Computed values

## rhombohedral GeSiCSn [R3m], neutral tin-on-germanium antisite defect, under -2% of biaxial strain in the (0001) plane (on the ordered crystal's own axes), 28-atom cell, from the pure elements
PET-MAD-S 1.6 (machine-learned potential) results
formation energy: 1.14 eV

## fluorite-type Al2Cu [Fm-3m], (110) surface, 12.2 Å film
MACE-MPA-0 (machine-learned potential) results
surface energy: 1.13 J/m²